ordered Hf0.5Zr0.5O2 (space group Pc, #7), Sc(Hf)-H(i) pair, polar orthorhombic phase, Hf and Zr in alternate (001) planes, charge -1, spin 1/2, about C1 symmetry, nucleus: O with 1 H at 1.00 Å, 1 Sc at 2.16 Å, 1 Zr at 2.24 Å and 1 Hf at 2.28 Å, 3.42 Å from the atom with the most spin
functional: r²SCAN on HSE06 geometries
remark: this charge is never the stable one; in a test radical the isotropic part was over 25% off the all-electron value
isotropic hyperfine parameter a for ¹⁷O: -79.9 MHz
¹⁷O anisotropic HFCC A_aniso (A∥ = A_iso + 2A_aniso): -9.77 MHz

α-Al2O3 (space group R-3c, #167), Ca(Al)-Cl(O) pair, charge +1, spin 1/2, about C1 symmetry, nucleus: O with 4 Al at 1.84 to 1.98 Å, 2.76 Å from the atom with the most spin
functional: DD-PBE0 on HSE06 geometries
isotropic hyperfine parameter a for ¹⁷O: -4.26 MHz
¹⁷O anisotropic HFCC A_aniso (A∥ = A_iso + 2A_aniso): -3.98 MHz
¹⁷O CQ: 2.27 MHz
∫(ρ↑ − ρ↓) dV over the atom's Voronoi cell: 0.021 electrons

B1 MgO, Rh(Mg), charge 0, spin 1/2, about D4h symmetry, nucleus: O with 5 Mg at 2.09 to 2.13 Å and 1 Rh at 2.12 Å, 2.12 Å from the atom with the most spin, mean of 4 alike
functional: r²SCAN on HSE06 geometries
remark: in a test radical the isotropic part was over 25% off the all-electron value
isotropic hyperfine parameter a for ¹⁷O: -10.6 MHz
¹⁷O anisotropic HFCC A_aniso (A∥ = A_iso + 2A_aniso): -1.40 MHz

quartz-type GeO2, Y(Ge)-V(O) pair, charge 0, spin 1/2, about C1 symmetry, nucleus: O with 2 Ge at 1.74 to 1.76 Å, 3.36 Å from the atom with the most spin
functional: PBEsol on HSE06 geometries
remark: this charge is never the stable one
isotropic hyperfine parameter a for ¹⁷O: -8.40 MHz
¹⁷O anisotropic HFCC A_aniso (A∥ = A_iso + 2A_aniso): -2.53 MHz
¹⁷O CQ: -7.24 MHz
∫(ρ↑ − ρ↓) dV over the atom's Voronoi cell: 0.023 electrons

monoclinic HfO2, C(O)-W(Hf) pair, charge -1, spin 1/2, on the O site with 4 Hf at a mean 2.20 Å, about C1 symmetry, nucleus: O with 3 Hf at 2.06 to 2.10 Å and 1 W at 2.71 Å, 2.71 Å from the atom with the most spin
functional: PBEsol on HSE06 geometries
isotropic hyperfine parameter a for ¹⁷O: -18.1 MHz
¹⁷O anisotropic HFCC A_aniso (A∥ = A_iso + 2A_aniso): -3.61 MHz
¹⁷O CQ: 1.25 MHz
∫(ρ↑ − ρ↓) dV over the atom's Voronoi cell: 0.031 electrons

zircon-type HfO4Si, N(O)-Si(Hf) pair, charge -2, spin 1/2, about C1 symmetry, nucleus: O with 2 Si at 1.64 to 1.77 Å and 1 Hf at 2.31 Å, 1.77 Å from the atom with the most spin
functional: HSE06 hybrid DFT
isotropic hyperfine parameter a for ¹⁷O: -84.6 MHz
¹⁷O anisotropic HFCC A_aniso (A∥ = A_iso + 2A_aniso): -7.39 MHz
¹⁷O CQ: -4.56 MHz
ηQ: 0.83
∫(ρ↑ − ρ↓) dV over the atom's Voronoi cell: 0.051 electrons
Ns↑ − Ns↓ in the atom's PAW sphere: 0.009 electrons

baddeleyite (O2Zr), Cr(Zr), charge -1, spin 3/2, about C1 symmetry, nucleus: O with 3 Zr at 2.08 to 2.14 Å, 2.79 Å from the atom with the most spin
functional: HSE06 hybrid DFT
isotropic hyperfine parameter a for ¹⁷O: -2.86 MHz
¹⁷O anisotropic HFCC A_aniso (A∥ = A_iso + 2A_aniso): -0.98 MHz
¹⁷O CQ: 1.99 MHz
ηQ: 0.36
∫(ρ↑ − ρ↓) dV over the atom's Voronoi cell: 0.013 electrons
Ns↑ − Ns↓ in the atom's PAW sphere: 0.001 electrons

α-quartz SiO2 (space group P3221), S on O's site next to a vacancy of Si, charge +1, spin 1/2, about C1 symmetry, nucleus: O with 1 Si at 1.59 Å, 2.07 Å from the atom with the most spin
functional: DD-PBE0 on HSE06 geometries
remark: this charge is never the stable one
isotropic hyperfine parameter a for ¹⁷O: -124 MHz
¹⁷O anisotropic HFCC A_aniso (A∥ = A_iso + 2A_aniso): -51.0 MHz
∫(ρ↑ − ρ↓) dV over the atom's Voronoi cell: 0.303 electrons

anatase TiO2 (space group I41/amd), Ni on Ti's site, charge +2, spin 1, about C2 symmetry, nucleus: O with 3 Ti at 1.91 to 2.00 Å, 2.72 Å from the atom with the most spin, mean of 2 alike
functional: PBEsol on HSE06 geometries
remark: a lower, rearranged state exists
isotropic hyperfine parameter a for ¹⁷O: -2.89 MHz
¹⁷O anisotropic HFCC A_aniso (A∥ = A_iso + 2A_aniso): -4.72 MHz
¹⁷O CQ: -1.11 MHz
∫(ρ↑ − ρ↓) dV over the atom's Voronoi cell: 0.059 electrons

cubic O3Y2, Ca(Y)-Hf(Y) pair, charge -1, spin 1/2, on the Y site with 6 O at a mean 2.28 Å and the Y site with 6 O at a mean 2.28 Å, about C1 symmetry, nucleus: O with 4 Y at 2.21 to 2.28 Å, 4.16 Å from the atom with the most spin
functional: r²SCAN on HSE06 geometries
remark: in a test radical the isotropic part was over 25% off the all-electron value
isotropic hyperfine parameter a for ¹⁷O: -16.2 MHz
¹⁷O anisotropic HFCC A_aniso (A∥ = A_iso + 2A_aniso): -3.60 MHz